crystal  space group  method  remark  ΔH_mix relative to MgCd3S4 (P-4m2) and MgHg3S4 (P-4m2) [meV per atom]
Mg2Cd5HgS8  Fmm2  rev-vdW-DF2  doubtful: it includes the strain energy of another functional's geometry  0.657
MgCdHg2S4  P-4m2  PBEsol  -  1.464